DFT results

CdI2-type MgBr2 (P-3m1), Se substituting for Br, under -0.5% of biaxial strain in the (0001) plane, 1 in 18
functional: PBE+D3(BJ)
ΔE_sub: 2.80 eV

HgIn (R-3m), In-site Zn (Zn_In), under +2.4% of biaxial strain in the (0001) plane, 1 in 16
functional: r2SCAN+D3(BJ)
ΔE_sub: 0.45 eV

zirconium trichloride (P63/mcm), Cl-site P (P_Cl), 1 in 18
functional: rev-vdW-DF2
ΔE_sub: 2.44 eV

beta-MoSi2 (P6222), Bi substituting for Si, 1 in 18
functional: r²SCAN
ΔE_sub: 4.75 eV